alpha-Ge, P–vacancy pair by HSE06 -> association energy ((P<sub>Ge</sub>–V<sub>Ge</sub>)<sup>×</sup> from P<sub>Ge</sub><sup>•</sup> + V<sub>Ge</sub>′, > 0 is attractive) 0.81 eV, association energy ((P<sub>Ge</sub>–V<sub>Ge</sub>)′ from P<sub>Ge</sub><sup>•</sup> + V<sub>Ge</sub>′′, > 0 is attractive) 0.99 eV, association energy ((P<sub>Ge</sub>–V<sub>Ge</sub>)′′ from P<sub>Ge</sub><sup>•</sup> + V<sub>Ge</sub>′′′, > 0 is attractive) 1.17 eV, association energy ((P<sub>Ge</sub>–V<sub>Ge</sub>)′′′ from P<sub>Ge</sub><sup>•</sup> + V<sub>Ge</sub>′′′′, > 0 is attractive) 1.28 eV